We ran r2SCAN+rVV10 with HSE06 band edges on an I41/a CaWO4(001)/Cmce Bi2TeO6(010) heterostructure and found that its barrier height for holes going from CaWO4 to Bi2TeO6 is -1.12 eV and its barrier height for electrons going from Bi2TeO6 to CaWO4 is 1.49 eV.
When the P-62m TaN(10-11)/R-3m CdCN2(01-12) interface is calculated with r2SCAN+rVV10 (remark: this method failed a lab check: work of separation), the ideal work of separation is 1.75 J/m2.
We ran r2SCAN+rVV10 on the Fd-3m ZnRh2O4(100)/R-3m CuGaO2(01-12) interface and found that its ideal work of separation is 1.36 J/m2, its shortest interfacial contact distance is 1.93 angstrom and its interfacial dipole is 0.591 eV.
When a Fm-3m PbF2(111)/P63/mmc LaSeF(10-12) heterostructure, fit 2 is calculated with r2SCAN+rVV10 with HSE06 band edges, the barrier height for holes going from PbF2 to LaSeF is -2.49 eV and the barrier height for electrons going from LaSeF to PbF2 is 0.493 eV.